Computed values

| formula | symmetry | case | method | result |
|---|---|---|---|---|
| ordered Mg₀.₈Hg₀.₂S | R3m | - | a fit to the RPA's screening (on r2SCAN's bands) | range-separation parameter 1.19 Å⁻¹ |
| Nb5Ni4P4 | I4/m | (231) surface, no spin | r²SCAN | surface formation energy 2.12 J/m2 |